Calculated properties

BaSnSSe (Pmm2) / PBEsol / calculated minimum vertical band gap: 0.432 eV
Sr2MnZnO2Te2 (Cm) / r²SCAN / crystal density: 5.083 g/cc / average nearest-neighbor distance ⟨d_NN⟩: 2.242 Å / lattice parameter a: 7.287 Å / cell length b: 4.212 Å / lattice parameter c: 12.40 Å / β angle of the conventional unit cell: 90.09 degrees
Sc2ZrN2 (R-3m) / PET-MAD-S 1.6 (machine-learned potential) / cell volume per atom: 14 A^3/atom
FeN2 (Pnnm) / HSE06 / calculated band gap: 0.0 eV